{"compound": "Zn adatom on bare GaAs(110)", "method": "r²SCAN+rVV10", "nearest-neighbor Ga distance at the lowest-energy site [angstrom]": 2.45, "vertical adatom height in the most favourable adsorption site, referenced to the clean surface's outermost atom [angstrom]": 0.76, "Bader charge at the preferred adsorption site [e]": 0.26, "abs(μ_spin) on the adatom (Hirshfeld, lowest site) [Bohr magnetons]": 0.00}
{"compound": "amorphous multicomponent oxide with In, Ga and Zn cations in a mole ratio of 4:1:1", "system": "O atom (neighbours Ga at 1.85 Å (which has 4 O), Zn at 2.00 Å (5 O), In at 2.24 Å (5 O); 2.35 Å from the defect) at an O vacancy with one H 4.0 Å away (charge 0; as H on metal; the missing O was bonded to 3 In and 1 Ga; the metals nearest to the vacant site are In at 1.8 Å, In at 1.9 Å, In at 2.5 Å, In at 3.3 Å and In at 3.4 Å)", "method": "r2SCAN", "remark": "not checked against measurements; a learned potential made the glass; it may ionize in a larger cell; this form is never the stable one in HSE06", "¹⁷O isotropic hyperfine coupling constant [MHz]": -59.2, "principal ¹⁷O hyperfine coupling constant of smallest magnitude [MHz]": -47.5, "oxygen-17 principal hyperfine parameter A of intermediate magnitude [MHz]": -47.7, "¹⁷O hyperfine principal value (largest in magnitude) [MHz]": -82.4}
{"compound": "CCO* → CO* + C* on O-precovered Mo(321) (18.9 O/nm²)", "system": "surface cell area 1.11 nm²", "method": "RPBE//rev-vdW-DF2", "remark": "the surface itself rearranges; the layer rearranges into a higher form than its reference, and a lower one may exist; an adsorbed state may be short-lived; the layer has a lower arrangement that the search missed; counts from the reactant's rearranged layer; may include a further rebuilding of the surface", "reverse activation energy relative to the separately adsorbed products [eV]": 5.43}
{"compound": "titanium monosilicide", "space_group": "#62", "system": "added Pt atom, Si-site kick-out, with the displaced Si kept in the cell", "method": "r2SCAN", "partial charge on platinum from Bader analysis [e]": -2.34, "local magnetic moment on Pt [Bohr magnetons]": 0, "V_rel [Å³]": 23.8, "shortest Pt-Si interatomic distance [angstrom]": 2.25, "shortest Pt-Ti interatomic distance [angstrom]": 2.65}
{"compound": "bond cleavage in NH3* to yield NH2* and H* on Ir(211) with an acetylacetonate adlayer of 1.6 ligands nm⁻²", "system": "1.82 nm² cell, acac: acetylacetonate", "method": "RPBE//rev-vdW-DF2", "remark": "the layer has a lower arrangement that the search missed; counts from the reactant's rearranged layer; the search may have missed a lower arrangement of the layer", "reverse activation energy relative to the separately adsorbed products [eV]": 1.58}
{"compound": "amorphous Ga-Zn-O with Ga:Zn = 1:2", "system": "Ga atom (bonded to 4 O; 3.72 Å from the defect) at an O vacancy holding two H (charge +2; as one H on metal and a hydroxyl; the missing O was bonded to 2 Ga and 1 Zn; nearest metals Ga at 1.9 Å, Ga at 1.9 Å, Ga at 2.9 Å, Zn at 3.0 Å and Zn at 3.3 Å)", "method": "r2SCAN", "remark": "such values missed their lab check; a learned potential made the glass", "C_Q (e²qQ/h) of ⁷¹Ga [MHz]": 16.2, "electric-field-gradient (EFG) asymmetry η": 0.85}
{"compound": "amorphous multicomponent oxide with In, Ga and Zn cations in a mole ratio of 1:1:2", "system": "O atom (of a hydroxyl; neighbours Zn at 1.90 Å (which has 4 O), Zn at 2.03 Å (4 O), Zn at 2.19 Å (4 O); H at 1.001 Å; 1.0 Å from the defect) at interstitial H (charge -1; as a hydroxyl; nearest metals Zn at 2.4 Å, Zn at 2.5 Å, Zn at 2.6 Å, Zn at 2.7 Å and In at 2.8 Å)", "method": "r2SCAN", "remark": "not checked against measurements; a learned potential made the glass; it may ionize in a larger cell; metals trap two of the electrons, and in HSE06 such forms are almost never as stable as charge +1; without the cell's charged background, about 0.2 eV higher per unit of positive charge; with the core hole its sign may differ", "initial-state contribution to the O 1s binding energy shift from the average over O atoms in the defect-free film [eV]": 0.04, "initial-state chemical shift of the O 1s XPS binding energy from the same atom's defect-free value [eV]": -0.35}
{"compound": "wurtzite aluminum nitride", "space_group": "#186", "system": "vacancy–Ga defect pair (VAl–GaAl), total magnetic moment 3 μB for q = 0 and 2 μB for q = -1", "method": "r2SCAN", "mass-weighted lattice relaxation ΔQ between the 0 and -1 charge states [amu^½ Å]": 0.92, "largest single-atom relaxation between charge states 0 and -1 [angstrom]": 0.07}